According to ωB97X-D3(BJ), gaseous RhCl(CO)⁻ (doublet, anion of: carbonylchlororhodium) has a Rh–Cl distance of 2.362 Å, a Rh–C distance of 1.805 Å and a θ(C–Rh–Cl) of 179 degrees. According to transition-state theory on r2SCAN+rVV10, TiCl4 adsorbed on a full inhibitor layer of acetic acid (bound by AcOH + OH* → C2H3O2* + H2O; 4.1 per nm²), less one molecule per cell, on amorphous TiO2 with 4.1 OH per nm² (1.46 nm² cell, gas at 10 Pa) (remark: not checked against measurements; one patch of a glass that a learned potential made; with estimated vibrations) has a common logarithm of the fraction of sites occupied by the intact molecule at equilibrium at 250 °C, disregarding reactions of -5.5.